Task: estimate the r2SCAN result for La<sub>2</sub>C<sub>2</sub>N<sub>4</sub>BrCl (Pm) (periodic 1/1 multilayer).
Answer: mean bond length at the Cl site for 16-fold coordination 3.316 Å and mean bond length at the Br site for 16-fold coordination 3.316 Å